Ru(0001) with 1.0 F/nm² on the terrace, etch step *RuF4 + *F → RuF5(g) (the Ru is an adatom, and takes F from the terrace), cell area 1.01 nm² / r²SCAN+rVV10 (remark: not checked against measurements; other bonds change too) / reaction energy (to the adsorbed products, before desorption) -0.02 eV
glassy Ga2O3, O atom (bonded to 4 Ga; 3.92 Å from the defect) at an O vacancy holding one H (charge +1; as H on metal; the missing O was bonded to 4 Ga; nearest metals Ga at 1.8 Å, Ga at 2.1 Å, Ga at 2.2 Å, Ga at 2.3 Å and Ga at 3.4 Å) / r2SCAN (remark: such values missed their lab check; a learned potential made the glass; the sign means little, as η is near 1) / quadrupole coupling C_Q of ¹⁷O 2.08 MHz / field-gradient asymmetry η 0.99
hydroxylated bixbyite In2O3(111), with 3.4 bridging OH per nm², after replacing 3.4 OH per nm² by Br, reaction OH(surface) + HBr(g) → Br(surface) + H2O(g), 1.78 nm² cell / r²SCAN+rVV10 (remark: not checked against measurements) / mean reaction energy (from zero up to this coverage) -0.87 eV / mean reaction energy (from 2.3 per nm² up to this coverage) -0.40 eV
HfO2 (amorphous, 6.7 surface OH per nm²), intact adsorbed HfF4, adsorbate coverage of 0.84 per nm² / r²SCAN on r²SCAN+rVV10 geometries (remark: one small patch, and a learned potential made the glass) / shift of the vacuum level by the adsorbate (relative to the adsorbate-free surface) 0.83 eV
V_O defect in amorphous In-Ga-Zn oxide, In/Ga/Zn = 3/1/2, averaged over 3 O sites, each coordinated by 3 In / HSE06 (remark: a learned potential made the glass; probably too shallow; leaves out levels buried in the valence band; some of its traps are shallow in r2SCAN, and may ionise in a larger cell) / filled Kohn-Sham defect level relative to the conduction band minimum (charge 0) -1.32 eV
InMe3 adsorbed on α-quartz SiO2(0001) with 9.7 geminal silanols per nm², intact molecule, surface coverage 0.70 nm^-2 / CCSD(T)-corrected RPA+rSE//r²SCAN+rVV10 (remark: not checked against measurements; the cluster correction is less sure than usual) / adsorption energy (negative if bound) -0.63 eV
zinc-blende Ge0.5Si0.5, Y replacing Si (Y_Si) / HSE06 (remark: not checked against measurements) / highest stable charge 1 e / lowest stable charge -1 e
α-Al2O3 (space group R-3c), F on O's site next to N on O's site, in its lowest form at each charge / DD-r²SCAN (remark: not checked against measurements) / relaxation volume (charge 0) 3.8 Å³ / slope of the formation energy with tensile biaxial strain in the (001) plane (charge 0) -101 meV/% / slope of the formation energy with tensile strain under uniaxial stress along [100] (charge 0, minimum over orientations) -61 meV/% / slope of the formation energy with tensile strain under uniaxial stress along [100] (charge 0, maximum over orientations) -8 meV/%
GeBrI2 → GeBrI + I (gas phase) / CCSD(T)//ωB97X-D3(BJ) (remark: not checked against measurements) / bond dissociation energy at 0 K 0.91 eV
gas-phase dissociative ionization e⁻ + CF3COMe → CF3⁺ + CH3CO + 2 e⁻, parent molecule: 1,1,1-trifluoroacetone / CCSD(T)//ωB97X-D3(BJ) / thermochemical threshold energy at 0 K 12.67 eV
gaseous SiHBr2I⁻, doublet, anion of: dibromoiodosilane / ωB97X-D3(BJ) / Hirshfeld charge on the Si atom 0.07 e / Hirshfeld charge on the H atom -0.10 e / least positive Hirshfeld charge on one Br atom -0.34 e / most positive Hirshfeld charge on one Br atom -0.24 e / Hirshfeld charge on the I atom -0.39 e / Hirshfeld spin population on the Si atom 0.46
pristine (001) facet of monoclinic-phase WO3, ordered monolayer of the carboxylic acid C19H38O2 (R-COOH → RCOO* + H*, R = octadecyl, H* on a surface anion), 1-molecule cell, 1.84 molecules/nm² / optB88-vdW on rev-vdW-DF2 geometries (remark: not checked against measurements; protons moved, so the layer isn't quite the equation's product) / reaction energy per molecule (from the uncoated surface and the gas, negative if favourable) -3.34 eV
Ir(111) slab with a p(2×2) array of O adatoms in threefold fcc positions (¼ monolayer), C atom (in C4H10Al; bonded to 2 H, C and Al, and to Ir of the surface) of reacted AlEt3 (split into C4H10Al (on Ir and O) and C2H5 (on O)), adsorbate coverage of 0.98 per nm² / PBEsol ΔSCF on r²SCAN+rVV10 geometries (remark: not checked against measurements; other products may be lower) / core-level C 1s binding-energy shift (relative to C bonded to 2 H, C and Al in gaseous AlEt3, after adding the adsorbate-free surface's work function) 0.16 eV
GeCl4 on freestanding 1L-MoS2, intact molecule, surface coverage 0.72 nm^-2 / RPBE-D3//r²SCAN+rVV10 (remark: not checked against measurements) / adsorption energy (negative if bound) -0.44 eV
the gas-phase dissociative ionization e⁻ + SiMe2(iBu) → SiMe(iBu)⁺ + CH3 + 2 e⁻ / B2GP-PLYP-D3(BJ)//ωB97X-D3(BJ) (remark: not checked against measurements) / thermochemical threshold energy at 0 K 10.00 eV
reaction of the F⁻ anion with the silicon nitride model compound Si(NH2)F2-NHSiH3 to break the Si–N bond under aqueous conditions, explicit solvation by 3 further H2O, 1 mol dm⁻³ etchant, by an associative mechanism / ωB97M-V/SMD//B3LYP-D4 (remark: this method missed its lab check) / Gibbs energy of the reactant complex relative to the separated reactants (25 °C) 27.1 kJ/mol / Gibbs energy of the first transition state relative to the separated reactants (Si-O forms, 25 °C) 52.5 kJ/mol / Gibbs energy of the first intermediate relative to the separated reactants (adduct, 25 °C) 28.6 kJ/mol / Gibbs energy of the second transition state relative to the separated reactants (2 H transfers, 25 °C) 51.9 kJ/mol / Gibbs energy of the second intermediate relative to the separated reactants (adduct, 25 °C) 21.3 kJ/mol / Gibbs energy of the third transition state relative to the separated reactants (2 H transfers, 25 °C) 21.9 kJ/mol
the gas-phase dissociative electron attachment e⁻ + WCl3Br2 → WCl2Br2⁻ + Cl / B2GP-PLYP-D3(BJ)//ωB97X-D3(BJ) (remark: not checked against measurements) / thermochemical threshold energy at 0 K 0.71 eV
gas-phase dissociative ionization e⁻ + GeMeF3 → GeMeF2⁺ + F + 2 e⁻ / B2GP-PLYP-D3(BJ)//ωB97X-D3(BJ) (remark: not checked against measurements) / thermochemical threshold energy at 0 K 13.76 eV
gas-phase reaction Zr(N(CH3)2)4 → Zr(N(CH3)2)3 + N(CH3)2 / RPBE//PBE0-D3(BJ) (remark: not checked against measurements) / reaction enthalpy at 298 K 303.4 kJ/mol
ZrO2 with the monoclinic P21/c structure, Cd acceptors on 6.25% of the cation sublattice, O-site vacancies (3.12%) providing charge compensation, no applied stress, one SQS realization with cell contents Zr30Cd2O62 / r²SCAN+rVV10 / mean Bader charge of Cd 1.33 e / mean Bader charge of Zr 2.68 e / mean Bader charge of O -1.34 e
amorphous oxide with a metal composition of In:Ga:Zn = 10:1:1, O atom (bonded to 4 In; 3.38 Å from the defect) at interstitial H (charge +1; as a hydroxyl; nearest metals In at 2.5 Å, In at 2.6 Å, In at 2.7 Å, In at 2.9 Å and In at 3.1 Å) / LAK on r²SCAN geometries (remark: such values missed their lab check; a learned potential made the glass; includes a lasting rearrangement of the glass) / quadrupole coupling C_Q of ¹⁷O 0.91 MHz
gas-phase dissociative electron attachment e⁻ + NbEtF4 → NbEtF3 + F⁻ / B2GP-PLYP-D3(BJ)//ωB97X-D3(BJ) (remark: not checked against measurements) / thermochemical threshold energy at 0 K 2.03 eV
ordered In0.125Al0.875N (space group No. 8), B replacing In (B_In), alloy with ordered site occupancies / r2SCAN / unpaired electrons (charge +1) 1 / unpaired electrons (charge 0) 0.0
amorphous Al2O3 on amorphous In3GaZn2O8, O atom (bonded to 1 H at 1.02 Å and 2 Al at 1.75 to 1.81 Å; bonded to the added H; 3.6 Å into the amorphous Al2O3 from the interface) at interstitial H (charge +1; 4.1 Å into the amorphous Al2O3 from the interface) in a stack / HSE06 ΔSCF (remark: atoms' shifts narrowly missed their lab check; one small model of the interface; includes a wider rearrangement of the stack; includes this model's interface dipole) / core-level O 1s binding-energy shift (relative to the mean line inside the amorphous In3GaZn2O8 without the defect) 2.27 eV
electron-impact ion-pair formation from gas-phase As(NH2)3 yielding As(NH2)2⁺ and NH2⁻ / CCSD(T)//ωB97X-D3(BJ) (remark: not checked against measurements) / thermochemical threshold energy at 0 K 8.66 eV
(NH2 + H)/AlN(10-10) (one Al-NH2 bond per top Al, one N-H bond per top N), Al atom (in C4H10AlO; bonded to O and C, and to 2 N of the surface) of the adsorbed product of the step N-H* + AlMe2(OiPr) → N-AlMe(OiPr)* + CH4, adsorbate coverage of 1.08 per nm² / PBEsol ΔSCF on r²SCAN+rVV10 geometries (remark: not checked against measurements; the product may have lower forms) / core-level Al 2p3/2 binding-energy shift (relative to Al bonded to O and 2 C in gaseous AlMe2(OiPr)) -1.99 eV
ZnTe (space group F-43m), Sb on Te's site, with the pure elements as reservoirs / r²SCAN+rVV10 with HSE06 band edges (remark: not checked against measurements) / formation energy with Fermi level in mid gap 1.10 eV / most stable charge with Fermi level in mid gap -1 e
Cu (space group No. 225), uniaxial deformation normal to the (111) planes, Poisson effect suppressed / r2SCAN (remark: not checked against measurements; in r2SCAN an instability sets in before the peak) / ideal strength in uniaxial strain (first peak of the true stress) 24.5 GPa / engineering tensile strain at the peak stress 21 % / ratio of the ideal strength to the longitudinal modulus 0.086
removal of one neutral iodine atom from InBrI⁺ in vacuum to leave InBr⁺ / ωB97M-V//ωB97X-D3(BJ) (remark: not checked against measurements) / dissociation energy at 0 K 2.46 eV
aqueous equilibrium [Ce(H2O)8]³⁺ + HPO4²⁻ ⇌ [Ce(HPO4)(H2O)8]⁺, ligand, in any protonation state: phosphate / LC-ωPBE-D3(BJ)/SMD//B3LYP-D4 with no outer waters (remark: the same calculation in ωB97M-V/SMD missed its lab check; the method's mean absolute error on like measurements is 8.8 log units) / log10 of the binding constant at 25 °C 12.9
TiN(100) (clean surface), reaction [C2H6N]* + Ru(PhEt)(Et-chd) → [C2H6N]Ru(PhEt)* + Et-chd (Ru(PhEt)(Et-chd) = (1-ethyl-1,4-cyclohexadiene)(ethylbenzene)ruthenium) at a full inhibitor layer of bis(dimethylamino)dimethylsilane (bound by SiMe2(NMe2)2 → SiC4H12N* + C2H6N*; 1.1 per nm²), supercell area of 1.78 nm² / rev-vdW-DF2//r²SCAN+rVV10 (remark: not checked against measurements; a spectator ligand has slipped on or left its metal) / reaction energy (from the separated reactants to the separated products) 0.42 eV
gas-phase reaction Pb(OEt)4 → Pb(OH)(OEt)3 + C2H4 / CCSD(T)//ωB97M-V (remark: not checked against measurements) / activation enthalpy at 298 K (one step) 239.8 kJ/mol